- double perovskite Ca2ScOsO6, (010) face, 8.4 Å film: HSE (remark: not the ground state) net spin moment 0.3 μB/atom
- Co3IrAl2Ga2 (Pmmm, orthorhombic): PBEsol+SOC net spin moment 0.0 μB/atom
- antifluorite Mg2Ge, niobium incorporated on the magnesium sublattice, 1 in 32: r2SCAN+rVV10 (remark: doubtful: the moment doesn't fit the electron count, so bands are partly filled on this k-mesh) calculated occupied-unoccupied gap 0.000 eV
- LiSbS (P2_1/m, monoclinic): PET-OMAD-S (machine-learned potential) bulk modulus K 27 GPa
- Pt4Au (C2/m, monoclinic): PET-OMat-S (machine-learned potential) bulk modulus K 219 GPa
- Co2Pt2Cu (Imm2, orthorhombic), (110) face, 6.4 Å film: EAM (force field) surface energy per unit area 2.2 J m-2
- W2S3Te (P2/m, monoclinic), two-dimensional crystal, 1 layer: HISS calculated lowest direct bandgap 2.256 eV, harmonic mean of the directional hole effective masses 0.411 m0
- Mg3ZnO4 (R3m), N substituting for O (site 1 of 8), 4.17% N: DFT-LDA calculated width of the largest electronic gap close to EF 2.356 eV, calculated occupied-unoccupied gap 0.000 eV
- Sr5N2S2 (C2/m, monoclinic): GGA-PBEsol lowest optical phonon frequency at Γ (imaginary shown as negative) 65.39 cm⁻¹
- Ag3PTe4 (Pmn21), (100) surface, 4.3 Å film: GGA-PBEsol calculated electronic band gap 0.4 eV
- Y2CuO4 (Cmce): HSE calculated electronic band gap 0.0 eV
- Mo2SSe2Te (C2/m, monoclinic), two-dimensional crystal, 1 layer: r2SCAN+D3(BJ) (remark: doubtful) electron affinity 3.6 eV
- La2AuGe (P4/mmm, tetragonal), neutral lanthanum antisite on the gold site, 32-atom cell: HSE density of states N(E) averaged over approximately EF ± 0.4 eV 0.655 states/eV per atom
- W5Mo3 (Pmm2, orthorhombic), neutral oxygen at an interstitial site, 32-atom cell, W-rich: r²SCAN energy of formation 0.1 eV
- MnCoGe (P6_3/mmc, hexagonal), (11-20) face, 4.0 Å film: GGA-PBEsol mean nearest-neighbor separation 2.447 Å, vertical distance between the film's topmost and bottommost nuclei 2.445 Å, shortest interatomic distance d_min 2.437 Å
- V5Cr (P6_3/mmc, hexagonal): r2SCAN+rVV10 density of states N(E) averaged over approximately EF ± 0.4 eV 0.619 states/eV per atom
- Sc2RuCo (Fm-3m), Mn substituting for Co, 1 in 8: r²SCAN (remark: doubtful) density of states N(E) averaged over approximately EF ± 0.4 eV 0.597 states/eV per atom, spin polarization near EF -23.24 %, net spin magnetisation per cell 5.005 Bohr magnetons, maximum site-projected spin moment 4.064 Bohr magnetons
- LaAuCuGa2 (P4/nmm, tetragonal), (110) face, 4.3 Å film: r²SCAN density of states N(E) averaged over approximately EF ± 0.2 eV 0.723 states/eV per atom
- pyrite-type PdN2, tantalum incorporated on the palladium sublattice, 1 in 16: r2SCAN+D3(BJ)-ATM+SOC (remark: doubtful: it includes the strain energy of another functional's geometry) substitutional energy -0.7 eV
- Pb4SnSSe4 (I4/m), (100) surface, 14.3 Å film: HSE ionisation energy 4.6 eV
- orthorhombic perovskite CdSnO3, vanadium incorporated on the tin sublattice, 1 in 8: r2SCAN+D3(BJ) net spin magnetisation per cell 1 Bohr magnetons, maximum site-projected spin moment 0.871 Bohr magnetons
- Ca2AlSi, (010)-cut slab, about 11 Å thick (on the ordered crystal's own axes), with Zr for the outermost Ca: HSE calculated electronic band gap 0.0 eV
- Cd2Zn3S2Se3 (Imm2, orthorhombic), (100) face, 6.0 Å film: BEEF-vdW electron affinity 4.2 eV
- CaRhBi (Pnma, orthorhombic), (010) face, 9.3 Å film: rev-vdW-DF2 work function φ 3.7 eV